Simulation summary

Calculations on the (10-10) surface of TiNi3Zn2 (P-3m1) (7.1 Å film) with HISS (remark: doubtful: it includes the strain energy of another functional's geometry) yield a surface energy per unit area of 2.07 J/m².

With WC, we obtain for hexagonal CsMo<sub>3</sub>S<sub>3</sub> (0001) (P6<sub>3</sub>/m, No. 176) (thickness t = 8.8 Å) a VBM depth below vacuum of 4.23 eV.

Calculations on tetragonal MgAgSn (I4/mmm, No. 139) with N12 (remark: doubtful: it includes the strain energy of another functional's geometry) yield a heat of formation of -0.10 eV atom⁻¹.

With PBEsol, we obtain for the (100) surface of TiRu4Ge3 (I4/mmm) (8.5 Å film) (remark: doubtful) a DOS within ~0.2 eV of E<sub>F</sub> of 0.594 states/eV per atom.

Calculations on Sc4As3S (Cmmm) with PBEsol yield a volume per atom of 19.1 Å^3/atom.

Calculations on monoclinic ordered Ga<sub>0.2</sub>Al<sub>0.8</sub>P<sub>0.8</sub>As<sub>0.2</sub> (Cm, No. 8) with r²SCAN yield a calculated band gap E<sub>g</sub> of 1.82 eV.

Calculations on Bi2Sb2S2Te3Se (Cm) with rev-vdW-DF2 yield a heat of formation of -0.24 eV atom⁻¹.

With SG4, we obtain for In on the Rh site in L10 VRh (1 out of 16) (remark: doubtful: it includes the strain energy of another functional's geometry) a substitution energy of 0.93 eV.

With SCAN, we obtain for As on the Te site in orthorhombic MgTe (Imm2, No. 44) ((110)-oriented, in-plane biaxial strain of +0.5%, 1 of 16 sites doped) a maximum local spin moment of 0.285 μ_B.

With r²SCAN, we obtain for a (110)-oriented slab of GdPtSi (thickness ≈ 7 Å) a DOS within ~0.2 eV of E<sub>F</sub> of 0.580 states/eV per atom, a spin polarization near E<sub>F</sub> of 10.39 % and a maximum local spin moment of 6.857 μ_B.

Calculations on hexagonal VFeSb (P6<sub>3</sub>/mmc, No. 194) with BEEF-vdW (remark: doubtful) yield a maximum local spin moment of 0.542 μ_B.

With r²SCAN, we obtain for the (001) surface of TaRhP (Pnma) (3.6 Å film) an electron work function of 3.99 eV.

Calculations on orthorhombic CdHg<sub>2</sub>STe<sub>2</sub> (Cmc2<sub>1</sub>, No. 36) with PBEsol yield a heat of formation of -0.26 eV atom⁻¹.

With BLYP, we obtain for tetragonal Ti<sub>2</sub>RhCuAl<sub>8</sub> (P4/mmm, No. 123) a DOS within ~0.4 eV of E<sub>F</sub> of 0.529 states/eV per atom.

Calculations on the (101) surface of Sr2Cu (I4/mcm) (10.3 Å film) with HSE06 yield a calculated band gap E<sub>g</sub> of 0.00 eV.

With PBEsol, we obtain for Si on the Ge site (9-fold site) in tetragonal Y<sub>2</sub>Sc<sub>4</sub>Ge<sub>3</sub>O<sub>2</sub> (I4/mmm, No. 139) (Si doping level: 8.33%) a DOS within ~0.4 eV of E<sub>F</sub> of 0.513 states/eV per atom.

Calculations on rhombohedral TiTa<sub>2</sub>NbMo<sub>4</sub> (R-3m, No. 166) with PBEsol yield a heat of formation of -0.14 eV atom⁻¹.

Calculations on monoclinic ordered Zr<sub>0.5</sub>Ti<sub>0.5</sub>Sb (001) (P2<sub>1</sub>, No. 4) (thickness t = 11.0 Å) with r²SCAN yield a surface energy per unit area of 1.40 J/m².

With r²SCAN+rVV10, we obtain for a neutral Se vacancy (next to 1 Mo and 2 V) in orthorhombic MoVSe<sub>4</sub> (Pmma, No. 51) (24-atom supercell, referenced to the pure elements) (remark: doubtful: it includes the strain energy of another functional's geometry) an E<sub>form</sub> of 2.51 eV.

Calculations on trigonal ordered In<sub>0.5</sub>Ga<sub>0.5</sub>Se<sub>0.5</sub>Te<sub>0.5</sub> (P3m1, No. 156) with rVV10 (remark: doubtful: it relaxed to a cell whose proportions differ from the given one's by over 8%) yield a harmonic mean of the directional hole effective masses of 0.142 m_e, a Voigt–Reuss–Hill shear modulus of 14.11 GPa, a Hill-averaged Young's modulus of 36.16 GPa, a C<sub>11</sub> of 58.74 GPa and a C<sub>12</sub> of 16.61 GPa.

With LDA, we obtain for the (11-20) surface of CdHg3Se2Te2 (R3m) (6.7 Å film) a VBM depth below vacuum of 5.29 eV.

Calculations on orthorhombic Rb<sub>2</sub>ZrSb<sub>2</sub> (Ibam, No. 72) with PET-OMat-S (machine-learned potential) yield a volume per atom of 44.8 Å^3/atom.

Calculations on a (111)-oriented slab of Pd<sub>6</sub>Zn<sub>2</sub>B (thickness ≈ 9 Å, indices referred to the ordered cell, Rh substituted for the outermost Pd) with HSE06 yield an electron work function of 4.74 eV.

With MACE-MPA-0 (machine-learned potential), we obtain for ZrPd2Al5 (I4/mmm) a bulk modulus K of 135 GPa.